First-principles data

[optB86b-vdW on r2SCAN geometries] VN in P-6m2, Ni migration by the vacancy mechanism, on N's site, paired with a vacancy of N, rich limits set by the pure elements or spontaneous vacancies, ignoring other compounds (remark: the same calculation in r2SCAN missed its lab check; a lower path may be missing; diffusion in real samples may be far faster): Q with thermal equilibrium vacancies (V-rich limit) = 3.41 eV, Q with thermal equilibrium vacancies (N-rich limit) = 6.15 eV
[ωB97M-V//ωB97X-D3(BJ)] gas-phase elimination of the PF3⁻ anion from W(PF3)4⁻ to leave W(PF3)3 (remark: not checked against measurements): ΔE of dissociation at 0 K = 4.68 eV
[rev-vdW-DF2] 5-layer MoS2 with stacking sequence AbA-BcB-AbA-BaB-CbC, registry given bottom first, anions in caps (remark: not checked against measurements; this method probably binds layers somewhat too strongly): per-interface interlayer cohesive energy = 22.69 meV Å⁻²
[LAK on r2SCAN geometries] a-InGaZnO (In:Ga:Zn = 5:1:6), Zn atom (bonded to 4 O; 3.84 Å from the defect) at two interstitial H from a split H2 (charge 0; as one H on metal and a hydroxyl; the metals nearest to either H are Zn at 1.7 Å, Zn at 1.8 Å, In at 2.7 Å, Zn at 2.7 Å and Zn at 2.7 Å) (remark: such values missed their lab check; a learned potential made the glass): ⁶⁷Zn C_Q = 21.7 MHz